Calculated properties

Q: What does HSE06 give for Pt incorporated on the Si sublattice in low quartz (silica) (charge +1, spin 1/2, about C2 symmetry, nucleus: Pt with 4 O at 1.83 to 1.89 Å, part of the defect and with the most spin) (remark: transition-metal guests' couplings missed their lab check; the ground state is unsure; much of the isotropic part may be the PAW potential's error; the orbital term is left out, and may be large)?
A: The A_iso(¹⁹⁵Pt) is -951 MHz.